DFT results

When orthorhombic TiNiSi is calculated with PBE, the formation energy per atom is -0.85 eV atom⁻¹.